Computed values

Compound, Case, Functional, Remark, Electron affinity [eV]
AlFeP2S6, free-standing 2D crystal, GGA-PBE, -, 4.17
GaS (gallium(II) sulfide), free-standing 2D crystal, r2SCAN+D3(BJ), -, 3.69
Sb2OS2 (antimony oxysulfide), free-standing 2D crystal, GGA-PBEsol, -, 3.51
GeBi2S2Te2, "sheet, +0.8% uniaxial strain in its plane, at right angles to a shortest lattice vector", HSE, doubtful, 4.70
ordered GaSe0.5S0.5, "free-standing 2D crystal, biaxially strained in plane by +4%", GGA-PBE, doubtful, 4.52
ZrSnSe4, "sheet, +1.5% biaxial strain in its plane", r²SCAN, -, 6.23
AsSbI6, free-standing 2D crystal, HSE, -, 3.77
SnO2, sheet, LDA, -, 6.22
ordered ZrSSe0.5Te0.5, "free-standing 2D crystal, biaxially strained in plane by +3%", r2SCAN+SOC, doubtful, 4.95
ZrPtSSe3, free-standing 2D crystal, r²SCAN, doubtful, 4.93
CaH2O2, "free-standing 2D crystal, biaxially strained in plane by +0.75%", HSE06@PBE, -, 1.01
GeSe, "sheet, +1.6% uniaxial strain in its plane, at right angles to a shortest lattice vector, other dimensions held", GGA-PBE, doubtful, 3.82
MoSe2 (molybdenum diselenide), free-standing 2D crystal, HSEsol, -, 3.88
Hf2TiS6, free-standing 2D crystal, HSEsol, -, 5.36
Sb2Te2Se, free-standing 2D crystal, PBE+D4, -, 4.11
GeSb2SeTe3, free-standing 2D crystal, r2SCAN+rVV10, doubtful, 3.92
ordered W0.5Mo0.5Se1.5Te0.5, "free-standing 2D crystal, uniaxial strain εyy = +0.75%, y in-plane and ⊥ shortest lattice vector", HSE06@PBE, doubtful, 3.63
ordered W0.5Mo0.5SSe, free-standing 2D crystal, GGA-PBE, -, 3.88
ordered GeTe0.5Se0.5, "free-standing 2D crystal, uniaxial Δa/a0 = -1%, with a the shortest lattice vector", HSE06@PBE, -, 3.30
W3MoS7Te, "sheet, +2.4% biaxial strain in its plane", HSE06@PBE, doubtful, 3.73
ordered W0.5Mo0.5S2, "free-standing 2D crystal, biaxially strained in plane by -0.75%", GGA-PBEsol, -, 4.00
Ge2MoCrTe6, "free-standing 2D crystal, biaxially strained in plane by +2%", r²SCAN, -, 4.77
ordered GeS0.5Se0.5, "free-standing 2D crystal, biaxially strained in plane by +1.2%", GGA-PBEsol, -, 3.44
WS2 (tungsten disulfide), free-standing 2D crystal, HSE, -, 3.79
SnSSe, free-standing 2D crystal, RPBE, doubtful, 5.02
Sb2PCl2I, free-standing 2D crystal, GGA-PBEsol, -, 4.10
ordered W0.5Mo0.5Se2, "free-standing 2D crystal, lattice fixed to that of WMoS4", GGA-PBE, -, 3.62
MoSSe, "free-standing 2D crystal, uniaxial strain εyy = +2%, y in-plane and ⊥ shortest lattice vector", HSE, doubtful, 4.34
GeSb2S4, sheet, PBE0@PBE, doubtful, 4.48
ordered WSe1.5S0.5, "free-standing 2D crystal, biaxially strained in plane by +4.8%", GGA-PBE, doubtful, 4.20
LiBr (lithium bromide), free-standing 2D crystal, vdW-DF, -, 1.55
GeTe (germanium telluride), free-standing 2D crystal, r²SCAN, -, 3.30